Calculated properties

A random distribution of Pd on the Ta sublattice of cubic Ta (space group Im$\bar{3}$m, cubic) (N$_{defects}$/N$_{sites}$ = 3.0/100) was studied in LDA on PBEsol geometries, where its N(E$_{F}$) equals 1.1 states/(eV atom). polar Pca2₁ HfO$_{2}$ with anion-site C at 1.56% and charge-compensating O vacancies at 1.56% of the O sites (zero stress, Hf$_{32}$CO$_{62}$ supercell, homogeneous polarization switching via the tetragonal phase) was studied in r2SCAN+rVV10 (remark: this method missed its lab check; real films switch at far lower fields), where its intrinsic coercive field from max. dE/dP along the path, forward switching equals 13.4 MV/cm and its E$_{c}$ (intrinsic, max. path slope, backward) equals 13.1 MV/cm. Within DD-PBE0 on HSE06 geometries, the chromium–indium complex ($\mathrm{Cr_{i}}$–$\mathrm{In_{Si}}$) in Si (charge 0, spin 5/2, about C3v symmetry, nucleus: Si with 4 Si at 2.35 to 2.36 Å, 4.5 Å from the atom with the most spin, mean of 3 alike) (remark: the isotropic part lacks core polarization) is found to have a ²⁹Si isotropic hf coupling (A$_{xx}$ + A$_{yy}$ + A$_{zz}$)/3 of -2.92 MHz and an anisotropic ²⁹Si hyperfine constant b (A∥ = a + 2b) of -0.17 MHz. An O atom (bonded to 4 In; 3.10 Å from the defect) at an O vacancy with one H 3.3 Å away (charge -1; as H on metal; the missing O was bonded to 3 In and 1 Zn; the metals nearest to the vacant site are In at 1.7 Å, In at 2.1 Å, In at 2.5 Å, In at 2.7 Å and Zn at 3.7 Å) in amorphous In-Ga-Zn-O (In:Ga:Zn = 3:1:2) was studied in r2SCAN meta-GGA (remark: such values missed their lab check; a learned potential made the glass; it may ionize in a larger cell; metals trap two of the electrons, and in HSE06 such forms are almost never as stable as charge +1), where its ¹⁷O QCC (C_Q) equals -1.52 MHz and its quadrupole asymmetry parameter η equals 0.32. Within r2SCAN ΔSCF on HSE06 geometries, an O atom (bonded to 1 H at 1.00 Å and 2 Ga at 1.89 to 1.95 Å; bonded to the added H; 3.3 Å into the amorphous InGaZnO4 from the interface) at interstitial H (charge +1; 4.0 Å into the amorphous InGaZnO4 from the interface) in a stack of amorphous HfO2 on amorphous InGaZnO4 (remark: atoms' shifts narrowly missed their lab check; one small model of the interface) is found to have an O 1s core-level shift relative to the same atom in the defect-free structure of 1.98 eV. Within harmonic transition-state theory on optB88-vdW//rev-vdW-DF2, loss of the CF$_{3}$C(O)CC(CF$_{3}$)O ligand from Rh(CF$_{3}$C(O)CC(CF$_{3}$)O)* to the Rh(100) surface, leaving Rh* (remark: the same calculation in rev-vdW-DF2 missed its lab check on barriers) is found to have a log10 k$_{b}$ (s⁻¹ per site, unit coverages) at 300 °C of 4.7. Sc migration by the vacancy mechanism in RuAl (space group Pm-3m) (on Al's site, paired with a vacancy of Al) was studied in r2SCAN meta-GGA (remark: a structure wasn't relaxed in its final electronic state), where its Bader atomic charge of scandium in the transition-state configuration equals 1.50 e, its magnetic moment of Sc at the transition state equals 0 μ_B, its defect relaxation volume in the saddle-point configuration equals 7.6 Å^3, its closest Sc-Ru contact in the saddle-point configuration equals 2.63 Å and its closest Sc-Al contact in the saddle-point configuration equals 2.95 Å. tetragonal barium titanium oxide BaTiO$_{3}$ (space group P4mm, tetragonal) (tetragonal perovskite, sheared along [101] on the (010) plane, otherwise stress-free) was studied in r2SCAN meta-GGA (remark: in r2SCAN the structure is unstable, or nearly so, even before it's strained), where its E$_{strain}$ at shear strain γ = 1.4% equals -1.2 meV atom⁻¹.